Computed values

the gas-phase reaction Zn(iBu)Cl → ZnHCl + Me2C=CH2 by transition-state theory on PBE0-D3(BJ) (remark: not checked against measurements) → log10[k∞(200 °C)/s⁻¹] -8.7, log10[k∞(300 °C)/s⁻¹] -4.8, log10[k∞(400 °C)/s⁻¹] -2.1